Formula; Symmetry; Functional; ΔHf [eV atom⁻¹]
In3SbTe2; P-3m1, no. 164; r²SCAN+rVV10; -0.31
Cu3Se4V; P-43m, no. 215; r²SCAN+rVV10; -0.55